Calculated properties

According to r2SCAN ΔSCF on r2SCAN+rVV10 geometries, a surface Ti atom (bonded to H and 8 Si; level with the adsorbate-free surface's top heavy atom) beside adsorbed atomic H on bare, unpassivated (001) surface of the C54 polymorph of TiSi2 (adsorbed at a surface density of 0.64 × 10¹⁴ per cm²) (remark: its lab check passed, but had no case like this; the thin slab distorts; the surface is metastable, as it has a lower form; its calibration, in a metal, may not carry over) has a BE(Ti 2p3/2) relative to the Fermi edge with single-line experimental calibration of 453.86 eV.